DFT results

P4₁32 Ta₃Al₂C(110) on Fm3̄m Au(110) | r²SCAN+rVV10 | work of separation: 3.94 J/m² | shortest distance across: 2.47 Å | contact potential: -0.92 eV
TaN-terminated ε-Fe2N-type Ta₂N(101̄1)–Li(110) interface | r²SCAN+rVV10 | work of separation: 2.16 J/m² | work of adhesion (at most twice the metal's surface energy): 1.10 J/m² | contact angle: 0 degrees | spacing: 1.44 Å
P4/nmm HfSiS(001) on Fd-3m Gd2Ti2O7(100) | r²SCAN+rVV10 (remark: this method failed a lab check: work of separation) | work of separation: 1.19 J/m²
RhSn/SiGe(110) | r²SCAN with HSE06 band edges (remark: this method failed its lab check) | electron barrier: 0.74 eV | hole barrier: 0.29 eV